Simulation summary

Calculations on ring opening of adsorbed cyclo[CCHCHCHCH] to CHCHCHCHC* on Ru(0001) with harmonic transition-state theory on RPBE//rev-vdW-DF2 yield a log₁₀ of the forward rate constant kf (s⁻¹) at 200 °C of 6.7, a log₁₀ of the forward rate constant kf (s⁻¹) at 300 °C of 7.8, a log₁₀ of the forward rate constant kf (s⁻¹) at 400 °C of 8.5 and a log₁₀ of the backward rate constant kb (s⁻¹) at 300 °C of 0.6.
With harmonic transition-state theory on RPBE//rev-vdW-DF2, we obtain for the reaction MoH2Cp2* → MoH2(Cp)* + (Cp)* on Mo(110) precovered with 4.6 NH per nm² (1.75 nm² cell) (remark: may be too fast, as any rise to the separated fragments isn't counted) a log₁₀ of the forward rate constant kf (s⁻¹) at 200 °C of 10.9, a log₁₀ of the forward rate constant kf (s⁻¹) at 300 °C of 11.3, a log₁₀ of the forward rate constant kf (s⁻¹) at 400 °C of 11.5 and a decadic logarithm of the reactive sticking coefficient at 300 °C in the absence of blocking by the layer of 0.0.